| formula | symmetry | theory | remark | Ta2MnOs–V2MnOs mixing energy (P4/mmm endmembers as reference) [meV atom⁻¹] |
|---|---|---|---|---|
| TaVMnOs | I4/mmm | WC | doubtful: it includes the strain energy of another functional's geometry | 37.19 |